Task: estimate the DFT (r2SCAN) result for Al on In's site with added H near the interface of amorphous HfO2 on amorphous In3GaZn2O8 (6.9 Å into the amorphous In3GaZn2O8 from interface 1) (remark: one site in one model; this method missed its lab check).
Answer: O-H bond distance, charge state +1 0.976 Å, harmonic-approximation O-H stretch wavenumber ν̃ at q = +1 3516 cm⁻¹, anharmonic O–H stretch-mode frequency at charge state +1 3270 cm⁻¹, harmonic O–²H stretching frequency, charge state +1 2560 cm⁻¹ and anharmonic O-D stretching frequency, charge state +1 2430 cm⁻¹

Task: estimate the DFT (r2SCAN) result for a Ga atom (bonded to 4 O; 3.04 Å from the defect) at an O vacancy (charge +2; the missing O was bonded to 1 Ga and 2 Zn; nearest metals Zn at 2.3 Å, Ga at 2.3 Å, Ga at 3.0 Å, Zn at 3.2 Å and Ga at 3.8 Å) in low-density amorphous structure of InGaZnO4 at 5.53 grams per cubic centimetre (remark: not checked against measurements; a learned potential made the glass; includes a lasting rearrangement of the glass; without the cell's charged background, about 0.2 eV higher per unit of positive charge; with the core hole its sign may differ).
Answer: initial-state Ga 1s core-level shift (CLS) from the mean Ga binding energy in the defect-free film -0.07 eV and initial-state Ga 1s core-level binding energy shift relative to the same atom in the defect-free structure 0.05 eV

Q: What does B2GP-PLYP-D3(BJ)//ωB97X-D3(BJ) give for the gas-phase EI fragmentation pathway CoI(CO) + e⁻ → [CoI]⁺ + CO + 2e⁻ (remark: not checked against measurements)?
A: The thermodynamic threshold (T = 0 K) is 10.52 eV.

Q: What does BEEF-vdW on rescaled rev-vdW-DF2 geometries give for one As atom replacing one Si atom 1.5 Å under the Si-terminated (011) face of IrSi (axes b < a < c) (remark: the same calculation in rev-vdW-DF2 missed its lab check on pure metals; reference state: a whole plane shifted sideways, so it may depend on the slab's size)?
A: The energy of segregation from the corresponding site 4.5 Å deep to this site (negative if favorable) is -0.05 eV.

Q: What does DFT (r2SCAN) give for an O atom (bonded to 4 In at 2.13 to 2.29 Å) in indium gallium oxide (amorphous, 3 In per 1 Ga) (defect-free, quenched sample 2) (remark: such values missed their lab check; a learned potential made the glass)?
A: The ¹⁷O QCC (C_Q) is -2.56 MHz and the electric-field-gradient (EFG) asymmetry η is 0.60.

Q: What does ωB97M-V//ωB97X-D3(BJ) give for gaseous Si(CF3)4 (name: tetrakis(trifluoromethyl)silane)?
A: The EA_adiab is 1.35 eV.

Task: estimate the r²SCAN-D4/SMD//B3LYP-D4 with no outer waters result for the aqueous conversion of [Cd(NO3)2(H2O)4] (pentagonal bipyramidal, singlet, ligand bound by 3 O) to [Cd(NO3)2(H2O)3] (pentagonal bipyramidal, singlet, ligand bound by 4 O) (balanced by liquid water; ligand, in any protonation state: nitrate) (remark: not checked against measurements).
Answer: Gibbs energy change under standard-state conditions at 25 °C -1.5 kJ/mol

Q: What does scalar-relativistic MP2 give for an isolated neutral Mg–Zn atom pair (lowest electronic state found, relative to the separate atoms) (remark: not checked against measurements)?
A: The interaction potential at an internuclear distance of 3 Å is 0.042 eV.

Q: What does PBEsol + transition-state theory with r²SCAN vibrations give for trimolybdenum silicide (Pm-3n, #223) (stoichiometric crystal) (remark: the same calculation in r2SCAN missed its lab check on diffusion in compounds; a lower path may exist)?
A: The Arrhenius activation energy of the Mo net-transport diffusion coefficient (not the tracer one) at 300 °C is 3.48 eV, the log10 of the mass-transport (non-tracer) diffusion coefficient of Mo in cm²/s at 100 °C is -48.6, the log10 of the mass-transport (non-tracer) diffusion coefficient of Mo in cm²/s at 300 °C is -32.3 and the log10 of the mass-transport (non-tracer) diffusion coefficient of Mo in cm²/s at 400 °C is -27.7.

Q: What does binary-encounter-Bethe (BEB) theory on Hartree-Fock orbitals with an ωB97M-V threshold give for gaseous NiCl2(NMe3) (name: dichloro(trimethylamine)nickel) (remark: not checked against measurements; its ionization threshold is unsure; Hartree-Fock's electronic state may differ from DFT's)?
A: The peak electron-impact TICS is 18.6 Å² and the peak position of the electron-impact ionization cross section is 78 eV.

Task: estimate the DFT (r2SCAN) result for a Si dangling bond (backed by two Si and one O) near the interface of HfO2/SiO2 on Si(001) (0.6 Å into the Si from interface 1, the upper (001) face of Si against SiO2, total charge 0, reaction: Si-H + H′2 → Si-H′ + HH′) (remark: one path at one site in one model; more than one step, with one saddle converged; the same calculation in HSE06 missed its lab check).
Answer: barrier for the forward reaction 1.77 eV and energy of the transition state relative to the final state 2.26 eV

Q: What does PBE0-D3(BJ)//ωB97X-D3(BJ) give for gaseous TiF4 (name: titanium tetrafluoride) (remark: not checked against measurements)?
A: The adiabatic ionization energy is 14.31 eV, the VEA is 0.59 eV, the EA_adiab is 1.57 eV and the anion vertical detachment energy is 2.58 eV.

Task: estimate the PBE0-D3(BJ)//ωB97X-D3(BJ) result for the gas-phase dissociative electron attachment e⁻ + SnCpCl3 → SnCl3 + Cp⁻ (remark: not checked against measurements).
Answer: thermodynamic threshold (T = 0 K) 0.40 eV

Task: estimate the DFT (r2SCAN) result for Ru interstitial in a-Ga2O3 (mean over cells' lowest sites) (remark: not checked against measurements; a learned potential made the glass).
Answer: (4+/3+) transition level above the valence band 0.60 eV

Task: estimate the RPBE//rev-vdW-DF2 result for the reaction Ir(C2H4)2Cp(g) + 25/4 O2(g) → Ir(s) + 2 C2H4(g) + 5 CO2(g) + 5/2 H2O(g) (remark: this method missed its lab check, putting depositions too far uphill).
Answer: electronic contribution to the reaction energy -26.25 eV, ΔG_rxn (200 °C, each gas at 1 bar) -27.65 eV, ΔG_rxn (300 °C, each gas at 1 bar) -27.96 eV and ΔG_rxn (400 °C, each gas at 1 bar) -28.27 eV

Q: What does DFT (LDA) give for polar o-ZrO2 with 12.5% of the cations replaced by Tm and 3.12% of the O sites left vacant as compensation (stress-free, one quasi-random Zr28Tm4O62 cell, single domain, axis 1 the long one and 3 along the polarization as counted from fluorite) (remark: not checked against measurements; the polar phase is strongly distorted; functionals disagree widely)?
A: The piezoelectric charge coefficient (d33) is -1.3 pm/V and the d33,f with in-plane substrate clamping, along c is -1.23 pm/V.